Simulation summary

crystal	space group	theory	result
Ca2ZnMnO5	Cmc21	r2SCAN+U	width of the fully spin-polarized energy window below the VBM 0.13 eV; opposite-spin conduction band edge above the CBM 1.29 eV
Zr5In	P-62m	r2SCAN	imaginary dielectric function ε2 (interband only) at 3 eV 15; imaginary dielectric function ε2 (interband only) at 5 eV 7.7
NaSbSeS	R3m	r2SCAN + spin-orbit coupling	spin splitting ΔEVB 76 meV; magnitude of the conduction-band spin splitting 0.00 meV; conduction band spin splitting parameter αc 0.10 eV Å
ZnSn3P4O14	P21/c	HSE06	theoretical band-gap energy 2.93 eV